Calculated properties

gaseous VCl3(NEt2) (name: trichloro(diethylamido)vanadium) was studied in ωB97M-V//ωB97X-D3(BJ), where its V 3d character of the added electron's orbital in the geometry-optimised anion equals 57 %, its N 2p character of the added electron's orbital in the geometry-optimised anion equals 21 %, its Cl 3p character of the added electron's orbital in the geometry-optimised anion equals 14 % and its r.m.s. radius of the attached electron's orbital in the geometry-optimised anion equals 1.6 angstrom.